First-principles data

We ran HSE06 on Cd<sub>8</sub>SnSi<sub>3</sub>O<sub>16</sub> [C222] and found that its calculated E<sub>g</sub> (with SOC) is 2.72 eV, its ρ<sub>calc</sub> is 6.14 g/cm³ and its decomposition energy (negative if stable) is 60 meV/atom.